compound & space group & system & method & remark & highest-frequency Γ mode without LO–TO splitting [1/cm] \\
\hline
CdScS2 & R-3m, #166 & in the MgScS2 lattice & DFT-PBEsol & without LO-TO splitting & 326 \\
Hg3Se2Te & P3m1, #156 & in the Cd3Se2Te lattice & DFT (r2SCAN) & without LO-TO splitting & 176 \\
Mg5ZnTe6 & P-31m & +2% uniaxial strain along [0001] & DFT-PBEsol & without LO-TO splitting & 277 \\
SrCa2SSe2 & Immm, #71 & - & vdW-DF3-opt1 & without LO-TO splitting & 228 \\
Hf4Fe & I4/m, #87 & at a pressure of 6 GPa & DFT (r2SCAN) & without LO-TO splitting & 196 \\
MgRuO4 & Pnc2, #30 & +1.6% (001) biaxial strain, out-of-plane dimension fixed & DFT-PBEsol & without LO-TO splitting & 698 \\
Ru2CuAl & Pmmm, #47 & - & DFT-PBEsol & without LO-TO splitting & 328 \\
Cu2GaBS4 & I-4, #82 & - & DFT (r2SCAN) & without LO-TO splitting & 599 \\